DFT results

crystal, symmetry, case, measured, functional, result
Al₅C₇Zr₄, "P6₃/mmc, No. 194", -, -, r2SCAN+rVV10, density 5.03 g/cm³; energy above competing phases 43 meV/atom; cohesive energy 6.66 eV/atom; states at Fermi level 0.15 per eV per atom
F₂Mo₃O₇, "Amm2, No. 38", -, -, DFT (PBEsol), density 4.33 g/cm³; energy above competing phases -25 meV/atom; states at Fermi level 0.17 per eV per atom
La₃LiSe₄, "I4/mmm, No. 139", -, -, LAK, density 5.34 g/cm³; states at Fermi level 0.42 per eV per atom
AgCsGd₂S₄, "Cmcm, No. 63", -, -, r2SCAN+rVV10, density 5.52 g/cm³; energy above competing phases 24 meV/atom; cohesive energy 4.94 eV/atom
CdSc2O4, Cmcm, -, -, r2SCAN meta-GGA, density 5.39 g/cm³; energy above competing phases 64 meV/atom; cohesive energy 5.96 eV/atom
Hf₄Se₅Te₃, "Pm, No. 6", -, -, r2SCAN meta-GGA, density 7.08 g/cm³; energy above competing phases 10 meV/atom
K2Na6PdGa, P4/nmm, no spin, -, r2SCAN meta-GGA, density 1.66 g/cm³; cohesive energy 1.61 eV/atom; states at Fermi level 0.44 per eV per atom
SbTe₄Y, "Pm, No. 6", -, -, optB86b-vdW, density 6.33 g/cm³; energy above competing phases 42 meV/atom; states at Fermi level 0.21 per eV per atom
InTl, "I4₁md, No. 109", -, -, r2SCAN meta-GGA, density 9.21 g/cm³; energy above competing phases 50 meV/atom; cohesive energy 2.20 eV/atom; states at Fermi level 0.45 per eV per atom
SnTi₃, "Pm3̄m, No. 221", -, SnTi3 (P63/mmc): density = 6 g/cm³, r2SCAN+rVV10, density 5.97 g/cm³; energy above competing phases 41 meV/atom; cohesive energy 4.88 eV/atom; states at Fermi level 0.85 per eV per atom
C₄CoLiSc₂, "Immm, No. 71", -, -, DFT (PBEsol), density 4.10 g/cm³; energy above competing phases 120 meV/atom; states at Fermi level 0.41 per eV per atom
BeCP2, I-42d, -, -, r2SCAN+rVV10, density 2.84 g/cm³; energy above competing phases 307 meV/atom; cohesive energy 4.67 eV/atom
Ca₅Li₂S₈Si₄, "P3̄m1, No. 164", -, -, r2SCAN+rVV10, density 2.39 g/cm³; energy above competing phases 56 meV/atom; cohesive energy 4.70 eV/atom
BiScCl6, C2, -, -, r2SCAN meta-GGA, density 3.19 g/cm³; energy above competing phases 0 meV/atom; cohesive energy 3.56 eV/atom
BaLaO₉Si₃Tl, "Cc, No. 9", -, -, r2SCAN meta-GGA, density 4.83 g/cm³; energy above competing phases 57 meV/atom; cohesive energy 6.18 eV/atom
Ag₆BiLi₁₁NaSb₅, "P4̄m2, No. 115", -, -, r2SCAN meta-GGA, density 5.80 g/cm³; energy above competing phases 20 meV/atom; cohesive energy 2.59 eV/atom